Simulation summary

* clean GaN(10-10), F atom (bonded to Si, and to Ga of the surface; F-Si 1.92 Å, F-surface Ga 1.92 Å) of intact adsorbed SiF4, surface coverage 1.01 nm⁻²: HSE06 ΔSCF on r2SCAN+rVV10 geometries (remark: its lab check passed, but had no case like this; partly dissociated, with a bond stretched by over 18%) F 1s BE (vs. E_vac of the adsorbate-free surface, one-point calibration to experiment) 690.50 eV
* monoclinic HfO2 (P21/c), H_{i}-Sr_{Hf}, q = -1: DFT-r2SCAN Q_O (Bader, single atom at r = 3.0 Å from the defect centre) -1.36 e, Q_O (Bader, single atom at r = 3.1 Å from the defect centre) -1.37 e, Q_Hf (Bader, single atom at r = 3.1 Å from the defect centre) 2.63 e, Q_O (Bader, single atom at r = 3.3 Å from the defect centre) -1.32 e, Q_O (Bader, single atom at r = 3.4 Å from the defect centre) -1.34 e, O Bader charge averaged over 2 atoms located 3.6 Å from the center of the defect -1.32 e
* wurtzite GaN with Cr replacing Ga at the 180° domain wall on (21-30), an IDB* broken by a kink at every 2.5 cells, which steps forward by shifting these kinks along, carrying one defect of charge 0 on every 87 Å² of wall: LDA on r2SCAN+rVV10 geometries (remark: not checked against measurements; one structure has almost no gap) binding energy of the defect to the domain wall, positive for attraction 0.304 eV, magnitude of the energy change of the defect from one domain to the other 0.003 eV
* TiCl4* dissociation to TiCl3* + Cl* over I-precovered (5.9 nm⁻²), Si-terminated C54-TiSi2(111), surface cell area 1.36 nm²: RPBE//rev-vdW-DF2 (remark: the layer has a lower arrangement that the search missed; only an estimate, as no saddle converged; it binds differently on the clean surface) ΔEa,app (covered − clean), with gas-phase reference states 0.50 eV
* subsurface interstitial C under the Si/Ti-terminated Ti5Si3(0001) surface, 2.1 C atoms/nm², most stable site up to 2.15 Å deep: rev-vdW-DF2 C z-coordinate relative to the top atoms of the clean slab (positive towards vacuum) -1.32 Å, distance between C and the closest Ti atom 2.09 Å, AIM atomic charge q_C -1.85 e
* β-Ga2O3, F_{O}-Be_{Ga}, spin-1/2 center with net charge +1 and roughly C1 symmetry, on the gallium site surrounded by 4 O at 1.84 Å on average and the oxygen site surrounded by 3 Ga at 1.91 Å on average: DD-PBE0 on HSE06 geometries combined contribution of all beryllium atoms to the net spin magnetisation -0.01 electrons, combined contribution of all fluorine atoms to the net spin magnetisation 0.01 electrons, combined contribution of all gallium atoms to the net spin magnetisation -0.02 electrons, combined contribution of all oxygen atoms to the net spin magnetisation 1.02 electrons
* bixbyite In2O3, Cr_{In} center, C2 In site, q = 0, 3 unpaired spins: HSE06 (partly with r2SCAN force constants) + T-matrix and Boltzmann transport (remark: the same calculation in r2SCAN missed its lab check; leaves out scattering by the defect's spin or reorientation) lattice thermal conductivity at 300 K for a defect concentration of 1 × 10¹⁷ cm⁻³ 12.8 W/mK, phonon thermal conductivity at 300 K and a defect density of 1 × 10¹⁸ cm⁻³ 12.8 W/mK, κph (T = 300 K, n_def = 1 × 10¹⁹ cm⁻³) 12.7 W/mK, phononic thermal conductivity at 300 K with 1 × 10²⁰ defects per cubic centimeter 12.3 W/mK, 300 K lattice thermal conductivity at a defect density of 1E21 cm-3 9.92 W/mK
* free-standing (-111) slab of monoclinic (P21/c) Hf0.5Zr0.5O2 with 6 cation layers, alternating Hf and Zr planes, bare slab, 2 In replacing Hf plus 1 O vacancy per 44 Å² in-plane cell, dopants in the topmost cation layer: r2SCAN+rVV10 (remark: not checked against measurements) mean CN_eff(In) 5.35, avg. bond length (In) 2.173 Å, avg. In partial charge (Bader) 1.92 e, d_min(In–In) 3.36 Å, closest In-to-O-vacancy distance 2.18 Å, change in bond vectors far from the dopant atoms (mean) 0.00 Å